Simulation summary

We ran PBEsol on CsPbIClBr (Pmmm) (+4.5% shear strain between [010] and [100]) and found that its harmonic average of the effective mass of holes over crystal directions is 0.140 m₀, its strain energy Es is 1.633 meV atom⁻¹ and its shear stress σs is 0.280 GPa.